First-principles data

Compound & Space group & System & Theory & VBM depth below vacuum [eV] \\
\hline
PbBr$_2$ & Pnma, no. 62 & 2D sheet, 2-layer stack & HSE06@PBE & 7.51 \\